compound; symmetry; functional; result
triclinic Fe8Ba8O21; No. 1; r2SCAN+U; compression modulus 102 GPa
cubic CeKCs2Br6; No. 225; r2SCAN+U; "average partial charge on cesium by Bader partitioning 0.90 e; average partial charge on potassium by Bader partitioning 0.83 e; average partial charge on cerium by Bader partitioning 1.98 e; average partial charge on bromine by Bader partitioning -0.77 e"